Computed values

the reaction Al(C2H5)2I* → Al(C2H5)I* + C2H5* on Al/Cu-terminated θ-CuAl2(101) by RPBE//rev-vdW-DF2 (remark: the barrier may be far too high, as the path may not begin at the reactant's lowest pose; no saddle was found on the path) => highest energy on the proposed pathway, relative to the vapor-phase reactant -0.12 eV
amorphous InGaZnO4 with no surface termination, one impact of a neutral 25 eV Ar atom, incident along the surface normal, impact point 0.1 Å from the centre of the widest gap among the topmost atoms, path 1.13 Å from O at 1.8 Å below the top and 1.83 Å from Zn at 2.4 Å below the top, substrate at 0 K, depths relative to the highest host atom, positive downward by r2SCAN molecular dynamics (remark: one trajectory, not a mean; a learned potential made the glass) => distance from the projectile to the nearest atom at 1.2 fs 3.31 Å, distance from the projectile to the nearest atom at 7.1 fs 2.71 Å, distance from the projectile to the nearest atom at 13.1 fs 2.16 Å, distance from the projectile to the nearest atom at 19.4 fs 1.79 Å, distance from the projectile to the nearest atom at 26.6 fs 1.96 Å, distance from the projectile to the nearest atom at 34.2 fs 1.85 Å